Relaxed structures from a DFT study of the Ti adatom on Si-terminated C54 TiSi2(011)

They can include metastable forms and reference structures, such as a clean host or a free molecule. Learned potentials proposed many of the starting structures, and made any amorphous part.

A slab (Si98Ti43), relaxed in r2SCAN with the first 56 atoms held:
141
Lattice="14.3359 -5.9228 0 4.7786 11.8455 0 0 0 24" pbc="T T F"
Si 14.336 -5.202 6.5
Si 5.973 -2.241 6.5
Si 10.752 -2.241 6.5
Si 15.531 -2.241 6.5
Si 4.779 0.721 6.5
Si 9.557 0.721 6.5
Si 14.336 0.721 6.5
Si 5.973 3.682 6.5
Si 10.752 3.682 6.5
Si 15.531 3.682 6.5
Si 4.779 6.643 6.5
Si 9.557 6.643 6.5
Si 14.336 6.643 6.5
Si 5.973 9.605 6.5
Ti 8.363 -3.17 7.462
Ti 13.141 -3.169 7.462
Ti 2.389 -0.208 7.462
Ti 7.168 -0.208 7.462
Ti 11.947 -0.208 7.462
Ti 3.584 2.753 7.462
Ti 8.363 2.753 7.462
Ti 13.141 2.753 7.462
Ti 2.389 5.715 7.462
Ti 7.168 5.715 7.462
Ti 11.947 5.715 7.462
Ti 16.725 5.715 7.462
Ti 3.584 8.676 7.462
Ti 8.363 8.676 7.462
Si 10.752 -4.098 8.424
Si 4.779 -1.137 8.424
Si 9.557 -1.137 8.424
Si 14.336 -1.137 8.424
Si 1.195 1.825 8.424
Si 5.973 1.825 8.424
Si 10.752 1.825 8.424
Si 15.531 1.825 8.424
Si 4.779 4.786 8.424
Si 9.557 4.786 8.424
Si 14.336 4.786 8.424
Si 5.973 7.748 8.424
Si 10.752 7.748 8.424
Si 4.779 10.709 8.424
Si 13.141 -5.098 9.46
Si 7.168 -2.137 9.46
Si 11.947 -2.137 9.46
Si 3.584 0.824 9.46
Si 8.363 0.825 9.46
Si 13.141 0.825 9.46
Si 2.389 3.786 9.46
Si 7.168 3.786 9.46
Si 11.947 3.786 9.46
Si 16.725 3.786 9.46
Si 3.584 6.747 9.46
Si 8.363 6.747 9.46
Si 13.141 6.747 9.46
Si 7.168 9.709 9.46
Ti 14.316 -3.089 10.417
Ti 1.194 -0.128 10.437
Ti 5.965 -0.108 10.444
Ti 10.747 -0.109 10.438
Ti 15.526 -0.107 10.425
Ti 4.785 2.856 10.441
Ti 9.564 2.865 10.429
Ti 14.342 2.862 10.439
Ti 5.971 5.816 10.428
Ti 10.753 5.819 10.433
Ti 15.531 5.811 10.45
Ti 9.56 -3.077 10.456
Ti 4.786 8.785 10.454
Ti 9.563 8.779 10.451
Si 11.95 -4.022 11.438
Si 13.146 -1.052 11.359
Si 3.574 -1.043 11.431
Si 8.342 -1.037 11.382
Si 2.394 1.869 11.413
Si 7.16 1.921 11.387
Si 11.946 1.947 11.365
Si 16.724 1.888 11.396
Si 3.599 4.914 11.352
Si 8.371 4.894 11.381
Si 13.131 4.86 11.419
Si 17.898 4.873 11.436
Si 7.176 7.823 11.379
Si 11.956 7.821 11.397
Si 14.311 -4.976 12.339
Si 15.595 -2.073 12.251
Si 9.518 0.939 12.441
Si 5.96 -2.052 12.531
Si 10.789 -2.03 12.468
Si 4.777 0.921 12.475
Si 14.368 0.857 12.49
Si 5.975 3.882 12.493
Si 10.744 3.889 12.481
Si 15.521 3.864 12.528
Si 4.811 6.821 12.482
Si 9.595 6.841 12.472
Si 14.339 6.805 12.471
Si 5.979 9.823 12.54
Ti 8.397 -2.934 13.332
Ti 11.904 0.06 13.27
Ti 17.912 2.949 13.332
Ti 3.594 3.032 13.29
Ti 8.337 3.023 13.341
Ti 8.36 8.89 13.329
Ti 13.223 -2.9 13.398
Ti 7.166 -0.012 13.408
Ti 13.12 2.909 13.412
Ti 2.38 5.847 13.398
Ti 7.19 5.888 13.392
Ti 11.959 5.893 13.415
Ti 2.386 0.068 13.456
Ti 16.736 5.9 13.489
Si 10.853 -3.813 14.225
Si 10.781 2.136 14.217
Si 4.672 -0.889 14.323
Si 9.495 -0.807 14.335
Si 6.02 2.11 14.271
Si 15.651 2.064 14.294
Si 6.114 7.977 14.28
Si 10.9 8.007 14.297
Si 14.272 5.001 14.44
Si 4.72 5.056 14.45
Si 9.499 5.055 14.415
Si 4.674 10.805 14.403
Si 14.123 -0.619 14.496
Si 15.714 -2.282 14.608
Si 14.685 -4.656 14.722
Si 8.149 1.302 15.31
Si 3.415 7.145 15.302
Si 13.083 7.133 15.324
Si 8.271 7.166 15.285
Si 2.708 1.862 15.398
Ti 11.821 -1.534 15.471
Si 12.664 1.127 15.586
Si 12.613 -4.096 15.771
Si 9.441 -2.752 15.863
Si 14.219 2.959 15.893
Si 4.695 3.113 15.895
Si 9.502 3.088 15.925
Si 9.534 9.007 15.896
Si 4.785 8.903 15.956

A slab (Si98Ti43), relaxed in r2SCAN with the first 56 atoms held:
141
Lattice="14.3359 -5.9228 0 4.7786 11.8455 0 0 0 24" pbc="T T F"
Si 14.336 -5.202 6.5
Si 5.973 -2.241 6.5
Si 10.752 -2.241 6.5
Si 15.531 -2.241 6.5
Si 4.779 0.721 6.5
Si 9.557 0.721 6.5
Si 14.336 0.721 6.5
Si 5.973 3.682 6.5
Si 10.752 3.682 6.5
Si 15.531 3.682 6.5
Si 4.779 6.643 6.5
Si 9.557 6.643 6.5
Si 14.336 6.643 6.5
Si 5.973 9.605 6.5
Ti 8.363 -3.17 7.462
Ti 13.141 -3.169 7.462
Ti 2.389 -0.208 7.462
Ti 7.168 -0.208 7.462
Ti 11.947 -0.208 7.462
Ti 3.584 2.753 7.462
Ti 8.363 2.753 7.462
Ti 13.141 2.753 7.462
Ti 2.389 5.715 7.462
Ti 7.168 5.715 7.462
Ti 11.947 5.715 7.462
Ti 16.725 5.715 7.462
Ti 3.584 8.676 7.462
Ti 8.363 8.676 7.462
Si 10.752 -4.098 8.424
Si 4.779 -1.137 8.424
Si 9.557 -1.137 8.424
Si 14.336 -1.137 8.424
Si 1.195 1.825 8.424
Si 5.973 1.825 8.424
Si 10.752 1.825 8.424
Si 15.531 1.825 8.424
Si 4.779 4.786 8.424
Si 9.557 4.786 8.424
Si 14.336 4.786 8.424
Si 5.973 7.748 8.424
Si 10.752 7.748 8.424
Si 4.779 10.709 8.424
Si 13.141 -5.098 9.46
Si 7.168 -2.137 9.46
Si 11.947 -2.137 9.46
Si 3.584 0.824 9.46
Si 8.363 0.825 9.46
Si 13.141 0.825 9.46
Si 2.389 3.786 9.46
Si 7.168 3.786 9.46
Si 11.947 3.786 9.46
Si 16.725 3.786 9.46
Si 3.584 6.747 9.46
Si 8.363 6.747 9.46
Si 13.141 6.747 9.46
Si 7.168 9.709 9.46
Ti 14.324 -3.071 10.416
Ti 1.198 -0.11 10.428
Ti 5.969 -0.107 10.437
Ti 10.748 -0.109 10.441
Ti 15.521 -0.098 10.418
Ti 4.779 2.853 10.438
Ti 9.559 2.85 10.442
Ti 14.337 2.86 10.435
Ti 5.971 5.811 10.426
Ti 10.752 5.814 10.432
Ti 15.529 5.813 10.432
Ti 4.784 8.773 10.441
Ti 9.564 8.783 10.446
Ti 9.563 -3.063 10.453
Si 11.951 -4.016 11.383
Si 3.583 -1.032 11.391
Si 8.36 -1.028 11.41
Si 13.133 -1.03 11.398
Si 2.394 1.902 11.39
Si 7.166 1.907 11.403
Si 11.956 1.894 11.41
Si 16.725 1.897 11.392
Si 3.58 4.879 11.375
Si 8.363 4.88 11.38
Si 13.151 4.896 11.393
Si 17.917 4.868 11.389
Si 7.172 7.825 11.384
Si 11.958 7.824 11.39
Si 14.34 -5.011 12.416
Si 15.527 -2.067 12.396
Si 4.799 6.837 12.444
Si 10.762 -2.075 12.527
Si 5.984 -2.044 12.504
Si 4.793 0.934 12.472
Si 9.58 0.915 12.485
Si 14.36 0.903 12.506
Si 5.966 3.869 12.495
Si 10.754 3.88 12.478
Si 15.541 3.86 12.497
Si 9.58 6.84 12.463
Si 14.373 6.86 12.464
Si 5.98 9.785 12.49
Ti 13.179 -2.961 13.333
Ti 8.372 -2.932 13.338
Ti 3.555 3.016 13.342
Ti 8.358 3 13.344
Ti 13.15 3.007 13.339
Ti 3.591 8.897 13.334
Ti 8.368 8.912 13.327
Ti 2.367 -0.014 13.388
Ti 7.156 0 13.442
Ti 2.395 5.87 13.387
Ti 7.193 5.899 13.377
Ti 11.948 5.891 13.408
Ti 16.732 5.896 13.384
Ti 11.953 -0.043 13.478
Si 14.373 -0.89 14.242
Si 10.845 2.139 14.244
Si 15.657 2.087 14.28
Si 6.01 2.177 14.296
Si 6.095 7.998 14.268
Si 10.873 8.017 14.267
Si 10.946 -3.855 14.355
Si 4.68 -0.884 14.394
Si 9.486 -0.876 14.385
Si 1.194 2.014 14.382
Si 4.762 5.104 14.361
Si 9.485 5.059 14.4
Si 14.291 5.07 14.379
Si 4.69 10.957 14.376
Si 13.111 -4.723 15.319
Si 3.49 1.186 15.274
Si 8.105 1.335 15.337
Si 3.406 7.151 15.331
Si 8.207 7.188 15.294
Si 13.002 7.183 15.288
Si 12.865 1.39 15.37
Si 2.179 3.989 15.38
Si 9.518 -2.846 15.905
Si 9.502 3.106 15.91
Si 14.312 3.122 15.887
Si 4.738 8.979 15.892
Si 9.521 9 15.899
Ti 14.12 -2.638 16.036
Si 4.55 3.152 15.995
